First-principles data

low-density amorphous InGaZnO₄ (4.75 g/cm³), O atom (of a hydroxyl; neighbours Zn at 2.03 Å (which has 4 O), Zn at 2.09 Å (4 O), In at 2.15 Å (5 O); H at 0.980 Å; 0.98 Å from the defect) at interstitial H (charge +1; as a hydroxyl; nearest metals Zn at 2.4 Å, In at 2.5 Å, Zn at 2.8 Å, Zn at 2.9 Å and Ga at 3.2 Å), 1 eV smearing, energy calibration from the experimental ZnO peak position
functional: r2SCAN with half a core hole
remark: such values missed their lab check; a learned potential made the glass; includes a lasting rearrangement of the glass
onset energy of the oxygen K-edge NEXAFS spectrum at the 0.25 Mb level: 533.80 eV
O K-edge XAS intensity-weighted average energy (IWAE, 528–548 eV): 540.33 eV
location of the 1st of 2 maxima in the O K-edge absorption cross-section: 536.2 eV
photon energy of O K-edge absorption peak 2 of 2: 539.4 eV